Crystal, Case, Theory, Remark, Result
gas-phase electron-impact dissociative ionization e + GeCl4(NH3) → GeCl4⁺ + NH3 + 2e, -, PBE0-D3(BJ)//ωB97X-D3(BJ), not checked against measurements, thermodynamic threshold energy at 0 K 11.31 eV
polar Pca2₁ phase of HfO2 with 6.25 cat.% Ti, "(111) film biaxially strained by 0%, one Hf30Ti2O64 SQS, P reversal in 32 f.u., lowest path found, path unconstrained", DFT (LDA), not checked against measurements, "energy barrier to polarisation reversal, ΔEb 49.5 meV per formula unit"